Simulation summary

dissociation of adsorbed SiCl4 into SiCl3* and Cl* on the Ru/Si-terminated (110) surface of CsCl-type RuSi at a Cl precoverage of 6.2 nm⁻², surface cell area 0.97 nm² by rev-vdW-DF2 (remark: the search may have missed a lower arrangement of the layer; DFT didn't follow the whole path) -> Cl-Si distance in the transition state (breaking bond) 2.31 Å, magnitude of the transition state's imaginary frequency (rigid slab) 55 cm-1, net Bader charge on the adsorbate in the transition state -0.26 e, zero-point correction to the forward barrier -0.02 eV